Simulation summary

Within PBEsol on HSE06 geometries, Au on the Ga site in zinc blende AsGa [F$\bar{4}$3m, cubic] (charge 0, spin 1, about C3v symmetry, nucleus: As with 4 Ga at 2.45 Å, 6.26 Å from the atom with the most spin, mean of 3 alike) (remark: the ground state is unsure; sensitive to the k-mesh) is found to have a quadrupole coupling constant e²qQ/h of ⁷⁵As of -3.17 MHz and a local spin population from Voronoi analysis of 0.021 electrons.